reaction CH3NC(CH3)(O)NCH3* + O* → CH3NC(CH3)(O)NCH2* + OH* on the Co(0001) surface / harmonic transition-state theory on r2SCAN+rVV10//rev-vdW-DF2 (remark: the same calculation in rev-vdW-DF2 missed its lab check on barriers) / log10 of the site-normalized forward rate constant in s⁻¹ at unit coverages, 200 °C: 2.5 / log10 of the site-normalized forward rate constant in s⁻¹ at unit coverages, 300 °C: 4.4 / log10 of the site-normalized forward rate constant in s⁻¹ at unit coverages, 400 °C: 5.7 / log10 of the reverse rate constant in s⁻¹ at 300 °C, per site at unit coverages: 2.1
CCN* → CN* + C* on Si-terminated NiSi2(111) / harmonic transition-state theory on r2SCAN+rVV10//rev-vdW-DF2 (remark: the same calculation in rev-vdW-DF2 missed its lab check on barriers) / lg(k_fwd/s⁻¹) at 200 °C: -10.0 / lg(k_fwd/s⁻¹) at 300 °C: -5.8 / lg(k_fwd/s⁻¹) at 400 °C: -2.8 / log10 of the reverse rate constant in s⁻¹ at 300 °C, per site at unit coverages: 5.2